spinel CdO4Rh2 | r²SCAN | phonon thermal conductivity κph in the direction where it is highest, from the Boltzmann equation with r2SCAN at room temperature: 25.14 W/m·K | increase in κL from natural abundance to isotopically pure at room temperature in r2SCAN: 1.23 %
RbSn3As3 (space group Pnma) | r²SCAN+rVV10 | phonon thermal conductivity κph in the direction where it is highest, from the Boltzmann equation with r2SCAN at room temperature: 3.50 W/m·K
BeMgP4Sn2 (space group I-4) | r²SCAN+rVV10 | phonon thermal conductivity κph in the direction where it is highest, from the Boltzmann equation with r2SCAN at room temperature: 20.64 W/m·K
Sc3InS6 (space group R3) | r²SCAN+rVV10 | phonon thermal conductivity κph in the direction where it is highest, from the Boltzmann equation with r2SCAN at room temperature: 3.41 W/m·K
Ga2SnTe (space group I-42d) | r²SCAN+rVV10 | phonon thermal conductivity κph in the direction where it is highest, from the Boltzmann equation with r2SCAN at room temperature: 9.71 W/m·K
In2TeS2 (space group I41md) | r²SCAN+rVV10 | phonon thermal conductivity κph in the direction where it is highest, from the Boltzmann equation with r2SCAN at room temperature: 1.80 W/m·K
GaAl2P3 (space group Cc) | r²SCAN | phonon thermal conductivity κph in the direction where it is highest, from the Boltzmann equation with r2SCAN at room temperature: 40.04 W/m·K
BMg2N3Zn (space group P63/mmc) | r²SCAN | phonon thermal conductivity κph in the direction where it is highest, from the Boltzmann equation with r2SCAN at room temperature: 38.42 W/m·K